Calculated properties

crystal & symmetry & case & method & result \\
\hline
AgSO₄ & P-1, #2 & - & r2SCAN meta-GGA & lattice constant a 4.717 Å; lattice constant b 4.758 Å; lattice constant c 8.198 Å \\
D022 Pd₃V & I4/mmm, #139 & Nb-on-vanadium substitution (Nb_V), 1 out of 8 & r2SCAN meta-GGA & lattice constant a 3.868 Å; lattice constant c 7.806 Å; mean distance from the doped site to its 12 nearest neighbours 2.753 Å; change in volume per atom 1.120 % \\
TiSn3S2Se6 & Cm & - & HSE06+D3 & lattice constant a 14.21 Å; lattice constant b 3.710 Å; lattice constant c 12.93 Å; density 5.211 g/cm³; mean distance to the nearest neighbour 2.593 Å; β of the conventional cell 118.3 ° \\
V₂ZrN & P4/nmm, #129 & - & r2SCAN meta-GGA & lattice constant a 3.207 Å; lattice constant c 10.15 Å; density 6.588 g/cm³; mean distance to the nearest neighbour 2.211 Å; mean distance from Zr to its 5 nearest neighbours 2.270 Å \\